ThNpS3 (Pnma) by HSE06 => calculated E_g (direct) 0.71 eV
Gd2InSbO7 (Imma) by r²SCAN => conduction-band effective mass along b 0.38 m_e, electron effective mass along the c axis 0.39 m_e, electron effective mass along the a axis 0.40 m_e
La14CSb8O7 (P4bm), 121Sb Mössbauer spectrum by r²SCAN+rVV10 => average Mössbauer isomer shift (IS) referenced to InSb 1.19 mm/s
RbLi6SbO6 (R-3m) by r²SCAN => average volume per atom 10.2 Å³/atom
BaIr2Sn4 (Pnma) by r²SCAN => formation energy per atom -0.45 eV per atom
YNi4Zn8 (I4/mmm) by r²SCAN => elastic tensor component C11 244 GPa, elastic tensor component C12 64.0 GPa, elastic tensor component C13 71.9 GPa, elastic tensor component C33 229 GPa, elastic tensor component C44 46.4 GPa, elastic tensor component C66 26.2 GPa
Ca4LaO(BO3)3 (Cm) by r²SCAN => formation energy per atom -3.21 eV per atom
NaLa2CoO6 (sodium lanthanum cobalt oxide) (P2_1/c) by r²SCAN+U => energy above hull (E_hull) 85 meV atom⁻¹, calculated density 6.09 g/cm3
WNi8Pt3 intermetallic (Pm) by r²SCAN => resistivity–mean free path product along the worst axis 23.4 ×10⁻¹⁶ Ω m², degree of transport spin polarisation 32 %
Nb3O7F (Cmmm) by r²SCAN => energy above hull (E_hull) 16 meV atom⁻¹, cohesive energy (E_coh) 6.59 eV per atom, calculated density 5.12 g/cm3 [expt.: density 4.37 g/cm³ (orthorhombic, calculated from X-ray cell)]
monoclinic Sm2MoO6 by HSE06 (remark: 4f levels left out) => calculated E_g (direct) 3.48 eV
Zr2ZnIn5 intermetallic (Pbam) by r²SCAN => resistivity–mean free path product along the worst axis 16.3 ×10⁻¹⁶ Ω m²
Mg2Au2In intermetallic (P4/mbm) by r²SCAN => CIE L* 93, colour parameter a* -1, CIELAB b* 0.00, chroma (C*_ab) 1
Bi4Ru6O19 (bismuth ruthenium oxide) (P1) by r²SCAN => energy separation to the next valence band of the same spin 0.01 eV
LaNb2Co9 (R-3m) by r²SCAN => shortest Co–Co distance 2.37 Å, nearest-neighbour Nb–Co distance 2.76 Å, nearest-neighbour La–Co distance 2.82 Å
Ba2Sn3Bi2 intermetallic (C2/m) by r²SCAN+rVV10 => average volume per atom 34.6 Å³/atom
SrInAlGe2 (P3m1) by r²SCAN => CIE L* 75, colour parameter a* 2, CIELAB b* -6, chroma (C*_ab) 6
KBiCdBr6 (potassium bismuth cadmium bromide) (P-31c) by r²SCAN+rVV10 shifted to the HSE06 gap => index of refraction at 589 nm for light polarized perpendicular to the c-axis 2.08, n_c(589 nm) 2.04
Hf2Se3 (hafnium selenide) (P2_1/m) by r²SCAN => ε″ (interband, 3 eV) 6.5, ε″ (interband, 5 eV) 6.6
Ca2Al2SiO7 (P2_1) by r²SCAN => m_e* (DOS) 0.48 m_e, CB effective density of states at 300 K 8.3e+18 cm⁻³, CB1–CB2 separation 1.59 eV, hole effective mass m_p* 4.5 m_e, hole density-of-states effective mass 4.7 m_e, effective density of states in the valence band at 300 K 2.6e+20 cm⁻³
La3Au7Ge4 (lanthanum gold germanide) (C2/m) by r²SCAN => B_0 102 GPa
CsCuCrTe2Se (P21/m) by r²SCAN+rVV10 => saturation magnetization 0.18 T, spin polarization at the Fermi level 33 %
GeO (P2_12_12_1) by r²SCAN => nearest-neighbour Ge–O distance 1.89 Å
La4ScGa5 (P4/mmm) by r²SCAN => shear modulus G 31.0 GPa, Young modulus 79.3 GPa, Poisson's coefficient ν 0.28, calculated density 6.29 g/cm3, inverse volume compressibility 60.3 GPa, universal anisotropic index 1.1